Simulation summary

formula & space group & system & theory & surface energy [J/m²] \\
\hline
(100) LaSb₃O₉ surface & Cmcm, #63 & top layer 2 O, then LaSb₃O₅ & r²SCAN & 1.21 \\
(001) BaMn₂Sn₂ surface & I4/mmm, #139 & top layer half a layer of Ba, then Sn & r²SCAN & 0.80 \\
CFTS (Cu₂FeSnS₄) & P-42m, #111 & (110) slab, top layer half a layer of Cu, then S & r²SCAN & 0.60 \\
(0001) CaSnIrO₆ surface & P-31c, #163 & top layer half a layer of Ca, then 3 O & r²SCAN & 0.83 \\
(111) NiIr surface & C2/m, #12 & top layer NiIr, then NiIr & r²SCAN & 2.34 \\
(100) SrPtIn₂ surface & Cmcm, #63 & top layer SrPtIn₂, then SrPtIn₂ & r²SCAN & 0.98 \\
(100) ErMoB₄ surface & Pbam, #55 & top layer B (out of ErMoB), then B, ErMo (out of ErMoB) and B & r²SCAN & 2.98 \\
In2SnSe & I-42d & (001) surface, ending in half a plane of In over SnSe & r2SCAN+rVV10 & 0.59 \\